Q: What does GGA-PBEsol give for In4GaP4As (space group Cm) (+2% biaxial strain in the (001) plane, other dimensions held)?
A: The mean nearest-neighbour (NN) spacing is 2.513 Å, the smallest first-neighbour distance of arsenic is 2.624 Å and the longest center-to-vertex distance in the As coordination polyhedron is 2.657 Å.

Task: estimate the GGA-PBEsol result for Fe₂Ni₂O (space group Cmmm) ([001] axis strained by +1.5%, remaining dimensions unchanged).
Answer: mean nearest-neighbour (NN) spacing 1.972 Å, smallest first-neighbour distance of nickel 1.914 Å and longest center-to-vertex distance in the Ni coordination polyhedron 1.914 Å

Task: estimate the GGA-PBEsol result for Cs₂NaScF₆ (space group Fm3̄m) (at the lattice parameters of Cs₂NaMnF₆).
Answer: mean nearest-neighbour (NN) spacing 2.259 Å and average nearest-neighbor distance at the 6-coordinate Sc site 2.021 Å

Q: What does GGA-PBEsol give for GaAlO₃ (space group R32) (-3.6% biaxial strain in (112̄0), no Poisson relaxation)?
A: The mean nearest-neighbour (NN) spacing is 1.837 Å, the smallest first-neighbour distance of gallium is 1.850 Å and the longest center-to-vertex distance in the Ga coordination polyhedron is 2.049 Å.

Task: estimate the GGA-PBEsol result for YScN2 (space group P4/mmm) (+2% uniaxial strain along [110], other dimensions held).
Answer: mean nearest-neighbour (NN) spacing 2.337 Å, smallest first-neighbour distance of yttrium 2.337 Å and longest center-to-vertex distance in the Y coordination polyhedron 2.391 Å

Q: What does GGA-PBE give for a 2D form of HfTaSe₂Te₂?
A: The mean nearest-neighbour (NN) spacing is 2.699 Å, the z_max − z_min of the atomic positions is 3.443 Å, the cell length a is 3.724 Å, the unit cell dimension b is 6.456 Å and the average nearest-neighbor distance at the 6-coordinate Ta site is 2.728 Å.

Task: estimate the r²SCAN result for InAgTe₂ (space group P4̄2₁m) (at the lattice parameters of YAgTe₂).
Answer: mean nearest-neighbour (NN) spacing 2.876 Å and average nearest-neighbor distance at the 6-coordinate In site 3.072 Å

Q: What does GGA-PBE give for a 2D form of PbGeS₂Se₂ (biaxial in-plane strain ε = +1.6%)?
A: The mean nearest-neighbour (NN) spacing is 2.575 Å, the z_max − z_min of the atomic positions is 3.310 Å, the smallest first-neighbour distance of selenium is 2.587 Å and the longest center-to-vertex distance in the Se coordination polyhedron is 2.830 Å.

Q: What does GGA-PBE give for Hf₂Zr₃N₅ (space group R3̄m) (+3% biaxial strain in (0001), no Poisson relaxation)?
A: The mean nearest-neighbour (NN) spacing is 2.316 Å, the smallest first-neighbour distance of zirconium is 2.335 Å and the longest center-to-vertex distance in the Zr coordination polyhedron is 2.370 Å.

Q: What does GGA-PBEsol give for PtPd₂NiSi₄ (space group Pm) ([100] axis strained by +2%, remaining dimensions unchanged)?
A: The mean nearest-neighbour (NN) spacing is 2.383 Å, the smallest first-neighbour distance of palladium is 2.423 Å and the longest center-to-vertex distance in the Pd coordination polyhedron is 2.891 Å.

Task: estimate the GGA-PBEsol result for a 2D form of tungsten disulfide.
Answer: mean nearest-neighbour (NN) spacing 2.400 Å, z_max − z_min of the atomic positions 3.137 Å, cell length a 3.146 Å and average nearest-neighbor distance at the 3-coordinate S site 2.400 Å

Task: estimate the r²SCAN result for NaAsSe₂ (space group R3̄m) (at the lattice parameters of AgAsSe₂).
Answer: mean nearest-neighbour (NN) spacing 2.735 Å and average nearest-neighbor distance at the 6-coordinate Na site 2.872 Å

Task: estimate the GGA-PBE result for sodium selenide (space group P6₃/mmc) (at the lattice parameters of Na₂S).
Answer: mean nearest-neighbour (NN) spacing 2.860 Å and average nearest-neighbor distance at the 3-coordinate Se site 2.704 Å

Q: What does GGA-PBEsol give for Ca₂SnZrO₆ (space group Fm3̄m) (remark: doubtful)?
A: The mean nearest-neighbour (NN) spacing is 2.187 Å, the cell length a is 8.101 Å and the average nearest-neighbor distance at the 6-coordinate Sn site is 2.014 Å.

Q: What does GGA-PBEsol give for MgZn2-type ScFe₂ (+2% biaxial strain in (0001), no Poisson relaxation)?
A: The mean nearest-neighbour (NN) spacing is 2.583 Å, the smallest first-neighbour distance of scandium is 2.852 Å and the longest center-to-vertex distance in the Sc coordination polyhedron is 3.014 Å.

Task: estimate the GGA-PBEsol result for ScNiSb (space group F4̄3m) (at the lattice parameters of HoNiSb).
Answer: mean nearest-neighbour (NN) spacing 2.713 Å and average nearest-neighbor distance at the 4-coordinate Sc site 2.713 Å

Q: What does GGA-PBE give for K₂Na₃Ag₃Se₄ (space group Cm) (+2% biaxial strain in (001), no Poisson relaxation)?
A: The mean nearest-neighbour (NN) spacing is 2.798 Å, the smallest first-neighbour distance of selenium is 2.486 Å and the longest center-to-vertex distance in the Se coordination polyhedron is 2.863 Å.

Q: What does GGA-PBEsol give for KCuH₃ (space group I4/mcm) (-1.2% axial strain in the [110] direction) (remark: doubtful: the cells may differ in a second way, such as a distortion that only some of them made, so their differences needn't come from the stated change)?
A: The mean nearest-neighbour (NN) spacing is 1.820 Å.

Q: What does r²SCAN give for Zn₂GeSiN₄ (space group P2₁) (+2.25% [001]/[010] shear strain)?
A: The mean nearest-neighbour (NN) spacing is 1.840 Å, the smallest first-neighbour distance of germanium is 1.838 Å and the longest center-to-vertex distance in the Ge coordination polyhedron is 1.864 Å.

Task: estimate the GGA-PBEsol result for zinc-blende InP (space group F-43m) (+2% biaxial strain in the (001) plane, other dimensions held).
Answer: mean nearest-neighbour (NN) spacing 2.576 Å, smallest first-neighbour distance of phosphorus 2.576 Å and longest center-to-vertex distance in the P coordination polyhedron 2.576 Å

Task: estimate the GGA-PBEsol result for TiSiC₂ (space group P3m1) (at the lattice parameters of HfSiC₂).
Answer: mean nearest-neighbour (NN) spacing 2.014 Å and average nearest-neighbor distance at the 4-coordinate Ti site 2.080 Å

Task: estimate the r²SCAN result for tin sesquioxide (space group P2₁/c) (at the lattice parameters of Pb₂O₃).
Answer: mean nearest-neighbour (NN) spacing 2.116 Å and mean radius of the first coordination shell around the tin site 2.178 Å

Q: What does GGA-PBE give for Pd3Bi2S2 (space group C2/m) (on the lattice of Ni3Bi2S2)?
A: The mean nearest-neighbour (NN) spacing is 2.456 Å and the average nearest-neighbor distance at the 2-coordinate Pd site is 2.339 Å.

Task: estimate the GGA-PBEsol result for Ir₅NiGe₃Si₃ (space group Imm2) (at the lattice parameters of Co₅NiGe₃Si₃).
Answer: mean nearest-neighbour (NN) spacing 2.383 Å and mean radius of the first coordination shell around the iridium site 2.550 Å